First-principles data

a 2-atom antimony cluster supported on monolayer PtSe<sub>2</sub> in the 1T phase (lowest-lying isomer found, unreacted with the support) was studied in HSE06+D3(BJ)//r²SCAN+rVV10 (remark: the same calculation in r2SCAN+rVV10 missed its lab check), where its average binding energy per atom of the supported cluster, free-atom reference (positive = bound) equals 1.87 eV. the Ru_4 cluster on α-cristobalite SiO<sub>2</sub>(101) (2.4 OSiMe3/nm², 2.4 OH/nm²) (lowest-lying isomer found, unreacted with the support) was studied in HSE06+D3(BJ)//r²SCAN+rVV10 (remark: the same calculation in r2SCAN+rVV10 missed its lab check; may include a change of the surface itself; an atom lies within the surface), where its average binding energy per atom of the supported cluster, free-atom reference (positive = bound) equals 2.55 eV. Within HSE06+D3(BJ)//r²SCAN+rVV10, Ta_2 on clean Si(100)-p(2×2) with buckled dimers (lowest-lying isomer found, unreacted with the support) (remark: the same calculation in r2SCAN+rVV10 missed its lab check; may include a change of the surface itself; rests on an intact structure that is metastable against reacting with the surface) is found to have an average binding energy per atom of the supported cluster, free-atom reference (positive = bound) of 6.48 eV.